First-principles data

According to r2SCAN, a beryllium interstitial in GdScO2 (R-3m, rhombohedral) (remark: may include the filling of a band, with a doubt in its output) has a binding energy of one added Be atom of -1.56 eV.
According to r2SCAN, a neutral lithium-site vacancy in Li3Rh2Zn4 (P-3m1, trigonal) has a change of the net moment by a vacancy of 0.00 μB.